Simulation summary

| compound | space group | system | functional | remark | result |
|---|---|---|---|---|---|
| MnFe₂Pd₉ | P4/mmm | - | r2SCAN with spin–orbit coupling | - | magnetic anisotropy constant -0.0091 MJ/m³; magnetic anisotropy energy -0.0033 meV per magnetic atom |
| PbSnTe₂ | R3m | In-on-Sn substitution (In_Sn) | DD-RSH-CAM | - | transition level above valence band (+1/-1) 0.23 eV; transition level below conduction band (+1/-1) 0.20 eV |
| Sr₂RhIrN₂ | Pmmm | - | DFT-r2SCAN | - | field gradient Vzz (Ir) -58.1 ×10²¹ V/m²; field gradient's asymmetry (Ir) 0.01; quadrupole coupling size (Ir) 1147 MHz; highest NQR line (Ir) 574 MHz |
| R3m Sb2TeSe2(0001) on I-42m Zr3GeO8(001) | - | - | r2SCAN+rVV10 | - | interface dipole -0.20 eV |
| Re(0001) bonded to SiO₂(0001) (quartz type) | - | - | r2SCAN+rVV10 | - | spacing 3.32 Å |
| Ti₂PdIn | P4/mmm | - | DFT-r2SCAN | - | Neel temperature 153 K; mean field temperature 313 K; Curie Weiss temperature 261 K |
| Ca₅NbN₄F₂ | Amm2 | - | DFT-r2SCAN | - | distance to the next valence band of its spin 2.13 eV |
| WMoO₆ | Amm2 | Mo-on-W antisite defect (Mo_W), in the growth limit that most favours this defect | r2SCAN with HSE06 band edges | - | formation energy with Fermi level at valence band top (charge 0) 0.04 eV |
| LaLuO₃ | R-3c | n-type carriers | HSE06 with spin–orbit coupling | - | Seebeck coefficient at 300 K (doping 1e+18 per cm³) -424 μV/K; Seebeck coefficient at 300 K (doping 1e+19 per cm³) -232 μV/K; Seebeck coefficient at 300 K (doping 1e+20 per cm³) -89 μV/K; Seebeck coefficient at 300 K (doping 1e+21 per cm³) -62 μV/K |
| Na₂PtC₂ | P-3m1 | - | r2SCAN shifted to the HSE06 gap with spin–orbit coupling | - | direct absorption at 589 nm 22 per μm |
| Ti2FePtSb2 | I-42d | electrons | HSE06 with spin–orbit coupling | - | highest power factor over relaxation time (300 K) 19 ×10¹⁰ W/(m K² s); highest power factor over relaxation time (600 K) 39 ×10¹⁰ W/(m K² s); highest power factor over relaxation time (900 K) 47 ×10¹⁰ W/(m K² s) |
| PbErCuSe₃ | Pnma | - | DFT-HSE06 | 4f levels left out | computed band gap with spin-orbit coupling 1.60 eV; computed least direct gap with spin-orbit coupling 1.86 eV |
| CaV₂O₄ | Fddd | - | r2SCAN with spin–orbit coupling | - | magnetic anisotropy constant 0.024 MJ/m³; magnetic anisotropy energy 0.0064 meV per magnetic atom |
| K₃Ho₃NpS₈ | R-3m | - | r2SCAN+rVV10 | - | sizes of spin moments without 4f moments (with spin-orbit coupling, Np) 2.77 μB |
| 4H-Ge | P6₃/mmc | N at a substitutional site (N_Ge), Wyckoff position 4f (1/3, 2/3, 0.16) | DFT-HSE06 | further charges may be stable | transition level above valence band (+1/-1) 0.23 eV; transition level below conduction band (+1/-1) 0.34 eV |
| CdGa4As4S | R3m | holes | HSE06 with spin–orbit coupling | - | highest power factor over relaxation time (with a coefficient of at least 100 microvolt per K, 900 K) 24 ×10¹⁰ W/(m K² s) |
| M'-type LuTaO₄ | - | W-on-Ta substitution (W_Ta), in the growth limit that most favours this defect | r2SCAN with HSE06 band edges | - | formation energy with Fermi level at valence band top (charge +1) -3.49 eV; formation energy with Fermi level at valence band top (charge 0) 0.47 eV; formation energy with Fermi level at valence band top (charge -1) 5.26 eV |
| La₂RhIrGa₄ | Amm2 | - | DFT-r2SCAN | - | field gradient Vzz (Ir) 25.6 ×10²¹ V/m²; field gradient's asymmetry (Ir) 0.44; quadrupole coupling size (Ir) 506 MHz; highest NQR line (Ir) 261 MHz |
| Ag3BiO3 | I41 | Co on Bi's site, site 8b at 0.1 0.78 0.63 | r2SCAN with HSE06 band edges | further charges may be stable | transition level above valence band (+1/0) 0.39 eV |
| BaP₁₀ | Cmc2₁ | - | HSE06 with spin–orbit coupling | - | undoped Seebeck coefficient with scattering by density of states (900 K) 138 μV/K |
| La₂MnFeO₆ | C2/m | - | DFT-r2SCAN | - | Curie Weiss temperature -366 K |
| La₂EuRhPt₂Pb₃ | Amm2 | - | DFT-r2SCAN | - | field gradient Vzz (Pt) 38.8 ×10²¹ V/m²; field gradient's asymmetry (Pt) 0.18 |
| RbAuF₄ | I4/mcm | - | DFT-r2SCAN | - | quadrupole coupling size (Au) 212 MHz; highest NQR line (Au) 106 MHz |
| F-43m CuBr(110) on I4/mmm Bi2O2Se(103) | - | - | r2SCAN+rVV10 with HSE06 band edges | - | conduction offset (film less substrate) 1.89 eV |